DFT results

| formula | space group | case | method | remark | E_f [eV/atom] | expt. |
|---|---|---|---|---|---|---|
| Ti3Rh6SnGe2 | Immm | - | DFT-HSE06 | - | -1.01 | - |
| BeCaHP | P3m1 | - | DFT-PBEsol | - | -0.82 | - |
| TaZr2Se4Te2 | P3m1 | - | MACE-MPA-0 (machine-learned potential) | doubtful: it includes the strain energy of another functional's geometry | -0.94 | - |
| CGe2Si | R3m | - | OFR2 | - | 0.40 | - |
| Cu3Bi | Pmmn | - | DFT-r2SCAN | - | 0.18 | - |
| BeCo2Si | P4/mmm | - | PET-OMat-S (machine-learned potential) | - | -0.52 | - |
| Hg2Mg3STe4 | R3m | - | vdW-DF3-opt2 | - | -0.61 | - |
| CdSe4Sn3 | R-3m | R3m chemical order, 12% hetero-pairs | DFT-PBEsol | - | -0.45 | - |
| Cr5MgSe8 | F-43m | - | PET-OMat-S (machine-learned potential) | - | -0.59 | - |
| Fe7Ni5Pt2 | P4/mmm | - | AM05 | doubtful: it includes the strain energy of another functional's geometry | -0.06 | - |
| In2CoSn | F-43m | - | rev-vdW-DF2 | doubtful: it includes the strain energy of another functional's geometry | 0.45 | - |
| PbV5 | Cmmm | - | PET-MAD-S 1.6 (machine-learned potential) | - | 0.15 | - |
| KNaO4PTl | I-4 | - | DFT-HSE06 | - | -2.03 | - |
| Ge2Hg2SeTe | P2_1/m | - | DFT (LDA) | doubtful: it includes the strain energy of another functional's geometry | -0.06 | - |
| Ni3Si | Fm-3m | - | DFT (LDA) | - | -0.45 | Ni3Si (Pm-3m): formation enthalpy -35.5 kcal/mol (298 K) |
| Mg5SSeTe3 | R3m | - | DFT-r2SCAN | - | -1.21 | - |
| NiTa5 | C2/m | - | PET-OMat-S (machine-learned potential) | - | -0.04 | - |
| As2Cd2PbSb2Sn | P1 | - | DFT-PBEsol | - | 0.03 | - |
| AlMnRh2 | P4/mmm | - | DFT-HSE06 | - | -0.99 | - |
| Cl2O2Sr2Zn | C2/m | - | rev-vdW-DF2 | - | -2.48 | - |
| Ga7AlP4Sb4 | R3m | - | DFT-r2SCAN | - | -0.29 | - |
| MgPb4Se3Te2 | R-3m | - | r2SCAN+rVV10 | - | -0.71 | - |
| Ca4PdSe6 | R-3c | - | DFT-PBEsol | - | -1.46 | - |
| Ag2CuK2PdS4 | Cm | - | BEEF-vdW | doubtful: it includes the strain energy of another functional's geometry | -0.47 | - |